DFT results

1. baddeleyite-type HfO₂, point defect Os_Hf, charge 0, spin 1, about C1 symmetry, nucleus: Hf with 7 O at 2.04 to 2.22 Å, 3.17 Å from the atom with the most spin: hybrid DFT (HSE06) (remark: hardly checked against measurements for such a metal; the isotropic part lacks core polarization) smallest-magnitude principal value of the ¹⁷⁷Hf hyperfine tensor 10.6 MHz, ¹⁷⁷Hf A-tensor eigenvalue of intermediate magnitude 11.2 MHz, largest-magnitude principal value of the ¹⁷⁷Hf hyperfine tensor 12.3 MHz